{"compound": "Sc2GeTe", "space_group": "P63/mmc, no. 194", "system": "+3.6% strain along [11-20], no Poisson relaxation", "method": "DFT (r2SCAN)", "electronic density of states near the Fermi level (within about 0.2 eV) [states/eV per atom]": 0.151, "strain energy per atom [meV atom⁻¹]": 11.34, "axial stress under uniaxial loading (tensile positive) [GPa]": 4.206}
{"compound": "B2 PdCu", "space_group": "Pm-3m", "system": "-1% biaxial strain in the (111) plane", "method": "DFT (LDA)", "electronic density of states near the Fermi level (within about 0.2 eV) [states/eV per atom]": 0.961, "average v_F [10⁵ m/s]": 3.162, "strain energy per atom [meV atom⁻¹]": 3.019, "direction-averaged in-plane stress σ_ip (positive for tension) [GPa]": -3.888}
{"compound": "Mo2NbSb", "space_group": "P42/mmc, no. 131", "method": "hybrid DFT (HSE06)", "electronic density of states near the Fermi level (within about 0.2 eV) [states/eV per atom]": 0.460}
{"compound": "IrAl6Si2", "space_group": "P-62m", "method": "rVV10", "electronic density of states near the Fermi level (within about 0.2 eV) [states/eV per atom]": 0.207}